At the HSE06 level, Sr on Hf's site next to Ta on Hf's site in monoclinic HfO2 (space group P21/c) (charge 0, spin 1/2, about C1 symmetry, nucleus: Hf with 7 O at 1.97 to 2.41 Å, 2.09 Å from the atom with the most spin) (remark: the isotropic part lacks core polarization) shows a Hf-177 isotropic HFCC of -24.0 MHz and a dipolar ¹⁷⁷Hf hyperfine coupling constant T (A∥ = a<sub>iso</sub> + 2T) of -1.00 MHz.